| Compound | Space group | Case | Theory | Density of states within about 0.4 eV of the Fermi level [states/eV per atom] |
|---|---|---|---|---|
| LaYAsSb | R3m, No. 160 | neutral Sb interstitial (Sb_i), 28-atom cell | BEEF-vdW | 0.271 |